- lithium strontium oxide (Li$_2$SrO$_2$) in P-3m1, no. 164: r2SCAN formation energy -2.36 eV/atom